Simulation summary

We ran r²SCAN on triclinic MgNiGa2(BO3)4 [P-1] and found that its calculated band gap is 0.85 eV. We ran r2SCAN+rVV10 on monoclinic NiMnF8 [P2/c] and found that its energy of formation is -2.10 eV/atom. We ran HSE on Li5Ga11Sb6SiSe12 [P1] and found that its calculated least direct gap is 1.82 eV. We ran r²SCAN on the (010) surface of Zr3Ni2Si3 [Cmcm] (no spin) and found that its work function is 3.22 eV. We ran r2SCAN+rVV10 on cubic Ge(SO3)(SeO3) [P213] and found that its density is 4.16 g/cm³, its energy above competing phases is 68 meV/atom and its cohesive energy is 4.26 eV/atom. We ran r2SCAN+rVV10 on the (0001) surface of Ge2As2S6ClF [P3] and found that its semilocal electron affinity is 3.77 eV and its semilocal ionisation energy is 6.40 eV. When the (112) surface of orthorhombic MgB2C2 [Cmce] is calculated with r²SCAN, the surface energy is 1.87 J/m2. We ran r²SCAN on trigonal CdGaON [P-3m1] and found that its bulk modulus is 138 GPa. We ran HSE on orthorhombic HfO2 [Pbcn] and found that its energy of formation is -3.62 eV/atom. Measurements on HfO2 (phase not stated) find a formation enthalpy of -1113.7 kJ/mol. We ran r²SCAN on orthorhombic TaSi4 [C222] and found that its energy of formation is 0.06 eV/atom. We ran r²SCAN on orthorhombic Ni5Si [Cmmm] and found that its density is 8.51 g/cm³, its energy above competing phases is 28 meV/atom, its cohesive energy is 4.92 eV/atom and its states at Fermi level is 0.82 per eV per atom. We ran r2SCAN+rVV10 on the (01-11) surface of trigonal Li2Rh3Sn [P-3m1] and found that its work function is 3.97 eV. We ran r²SCAN on cubic TaCr2 [Fd-3m] and found that its density is 11.55 g/cm³, its energy above competing phases is 58 meV/atom, its cohesive energy is 4.89 eV/atom and its states at Fermi level is 0.81 per eV per atom. Experimentally, TaCr2 (phase not stated) has a density of 11.23 g/cm³ (X-ray density). When tetragonal BaZrO3 [I4/mcm] is calculated with r²SCAN, the energy of formation is -3.60 eV/atom. Measurements on BaZrO3 (Pm-3m) find a formation enthalpy of -1779.5 kJ/mol, or -3.6886 eV/atom (298 K). When the (110) surface of cubic Co2FeSi [Fm-3m] (slab: large) is calculated with RPBE, the adsorption energy of C by RPBE is 1.77 eV, the adsorption energy of O by RPBE is -0.07 eV and the adsorption energy of C less that of O by RPBE is 1.83 eV. When AgCuBeGeS4 [I-4] is calculated with HSE, the calculated band gap is 2.63 eV. We ran r²SCAN on hexagonal Hf5Sb3As [P63/mcm] and found that its bulk modulus is 127 GPa. When the (112) surface of orthorhombic PrPtGa2 [Cmcm] is calculated with r²SCAN, the surface energy is 1.16 J/m2. We ran r²SCAN on trigonal Fe10BeSi6 [P-31m] and found that its largest atomic moment is 2.01 μB, its magnetisation is 1.11 T, its size of the spin polarisation at Fermi level is 49 % and its lead of parallel spins over the best other order is 62 meV per magnetic atom. We ran r²SCAN on the (100) surface of Co2PtGe4As2 [P21/c] and found that its surface energy is 1.07 J/m2. When trigonal K2Ba5S2 [P-3m1] is calculated with r2SCAN+rVV10, the largest atomic moment is 0.05 μB, the magnetisation is 0.03 T and the size of the spin polarisation at Fermi level is 1 %. When triclinic Tl2Ti4O9 [P-1] is calculated with r2SCAN+rVV10, the density is 6.00 g/cm³ and the cohesive energy is 6.21 eV/atom. When hexagonal LiVSi2N4 [P63/mmc] is calculated with r2SCAN+rVV10, the volume is 9.0 Å³/atom. We ran HSE06, as a correction to r2SCAN+rVV10 on the (001) surface of triclinic Li2Mo2O7 [P-1] and found that its ionisation energy by HSE06 is 9.06 eV and its electron affinity by HSE06 at the most stable face is 5.03 eV. We ran r²SCAN on trigonal IrSi2 [P-3m1] and found that its net moment is 0.00 μB/atom. We ran r²SCAN on monoclinic BiCuO2 [C2/c] and found that its shear modulus is 14 GPa and its Young's modulus is 37 GPa. When the (100) surface of orthorhombic MnO2 [Pnnm] (on: cation) is calculated with r2SCAN+U, the adsorption energy of H2O on a metal or metalloid ion is -1.19 eV, the adsorption energy of NH3 on a metal or metalloid ion is -1.59 eV and the adsorption energy of H2O on a metal or metalloid ion less that of NH3 is 0.40 eV. When trigonal K2SbOF5 [P31] is calculated with HSE, the calculated band gap is 4.96 eV. We ran r²SCAN on V14Cd3C7 [R3m] and found that its energy of formation is -0.47 eV/atom. We ran r²SCAN on rhombohedral Au2Ti5N4 [R-3m] and found that its bulk modulus is 217 GPa. When orthorhombic Co21Cu6Al25Ge2 [Pmmm] is calculated with r²SCAN, the density is 6.37 g/cm³, the energy above competing phases is 30 meV/atom, the cohesive energy is 4.51 eV/atom and the states at Fermi level is 0.30 per eV per atom. When orthorhombic La2GaAl3 [Fmmm] is calculated with r²SCAN, the energy of formation is -0.60 eV/atom.